Computed values

DFT (PBEsol) predicts that Sc2CsRbSe4 (P-6m2, no. 187) (constrained to the RbCsSc2S4 lattice) (remark: without LO-TO splitting) has an ω_max(Γ) of 320 cm^-1.

r²SCAN+D3(BJ) gives LuSb2O4Cl (P4/mmm, no. 123) (+0.8% (100) biaxial strain) (remark: without LO-TO splitting) an ω_max(Γ) of 578 cm^-1.